Calculated properties

Sn<sub>2</sub>GeSiO<sub>8</sub> [Cmm2], (010) biaxial strain, ε = -2.4% by DFT-PBEsol → d<sub>max</sub> from Si to its first coordination shell 1.873 Å, ε<sub>zz</sub> (z normal to the (010) plane) 0.946 %
HfSeTe, two-dimensional structure by MACE-MPA-0 (machine-learned potential) (remark: without LO-TO splitting) → ω<sub>max</sub>(Γ) 196 cm⁻¹
K<sub>2</sub>SeOF<sub>4</sub> [Cmcm] by DFT-PBE (remark: doubtful) → directionally averaged hole effective mass (harmonic mean) 6.063 m_e
InS [I4/mcm], under uniaxial strain of -1.5% in the [110] direction by DFT (LDA) → calculated bandgap 0.00 eV; vs measured: unstrained InS (orthorhombic, Pnnm): band gap 1.9 eV
Tl2GeCl3I3 [R3m], +1.5% biaxial strain in the (0001) plane by rev-vdW-DF2 → cell volume per atom 33.2 A^3/atom
ordered SnS<sub>1.5</sub>Se<sub>0.5</sub>, two-dimensional structure, +1% in-plane biaxial strain by HSE06@PBE → calculated lowest direct bandgap 1.957 eV
Pd<sub>2</sub>Ni<sub>2</sub>SiGe<sub>3</sub> [Pm], (001) biaxial strain, ε = +3.6% by DFT-PBE → cell volume per atom 15.2 A^3/atom
ZrS<sub>2</sub> [P2<sub>1</sub>/c] by DFT-r2SCAN → calculated lowest direct bandgap 1.301 eV
HfSnSi<sub>2</sub>O<sub>8</sub> [I-4m2], (001) biaxial strain, ε = -1.2% by DFT-PBE → strain energy per atom 3.670 meV per atom, average in-plane normal stress (+ tensile, − compressive) -4.230 GPa
ordered MoS<sub>1.5</sub>Se<sub>0.5</sub>, two-dimensional structure, uniaxially strained by -1.5% along a shortest lattice vector by DFT-PBE → directionally averaged hole effective mass (harmonic mean) 0.613 m_e, strain energy per atom 2.699 meV per atom, σ<sub>2D</sub> (uniaxial, tensile positive) -1.903 N/m
ordered AlSb<sub>0.25</sub>As<sub>0.75</sub> [P-43m], constrained to the Ga<sub>4</sub>SbAs<sub>3</sub> lattice by PET-MAD-S 1.6+D3(BJ) (machine-learned potential) → Hill-averaged shear modulus G<sub>H</sub> 36.94 GPa, polycrystalline Young's modulus (Hill) 93.46 GPa, elastic constant C<sub>11</sub> 98.89 GPa, elastic constant C<sub>12</sub> 49.96 GPa, elastic constant C<sub>44</sub> 48.70 GPa, VRH Poisson's ratio 0.265
PtPdAu<sub>2</sub> [P2/m], under uniaxial strain of +0.5% in the [001] direction by SevenNet-0 (machine-learned potential) → strain energy per atom 0.087 meV per atom, uniaxial stress (tension positive) 0.335 GPa